According to r2SCAN meta-GGA, Si: the Si(001) surface with 4 N and 2 H added, structure 9a5bde has an energy from the start of -1.22 eV.